DFT results

DFT (PBEsol) run on Y2In2AlN5 [R-3m], +3% biaxial strain in the (0001) plane finished: lattice strain perpendicular to the (0001) planes = -1.697 %
WC run on Ni3Fe [Pmmn] finished: density of states N(E) averaged over approximately EF ± 0.2 eV = 0.887 states/eV per atom, spin polarization near EF = -62.99 %, largest on-site spin moment = 2.871 μ_B; vs lab value: Ni3Fe (Cu3Au type (L1_2), Pm-3m): ordered moment 2.97 μB (for Fe, 298 K, neutron diffraction and magnetization)
PET-OMAD-S (machine-learned potential) run on monoclinic Ag6GeCrS8 [Pm], +1% biaxial strain in the (010) plane finished: strain energy per atom = 0.980 meV per atom, half-trace of the in-plane stress tensor (compression negative) = 0.720 GPa
mBJ run on LiCoF4 [P21/c], +2% uniaxial strain along [010] finished: net magnetic moment μ = 0.00 μ_B/atom